{"formula": "oP10-B4Fe", "xc": "DFT-PBEsol", "density of states within about 0.2 eV of the Fermi level [states/eV per atom]": 0.330}